[transition-state theory on rev-vdW-DF2//r2SCAN+rVV10] α-cristobalite SiO2(101) with a single-silanol surface concentration of 4.9 × 10¹⁴ cm⁻², reaction O-H* + SiH3(NEt2) → O-SiH3* + HNEt2 (first ligand exchange), lateral cell size 1.63 nm² (remark: r2SCAN+rVV10 missed its lab check on barriers): lg(k/s⁻¹) for passage over the barrier from the adsorbed state at 100 °C = 7.8, lg(k/s⁻¹) for passage over the barrier from the adsorbed state at 200 °C = 8.6, lg(k/s⁻¹) for passage over the barrier from the adsorbed state at 300 °C = 9.2, lg(k/s⁻¹) for passage over the barrier from the adsorbed state at 400 °C = 9.6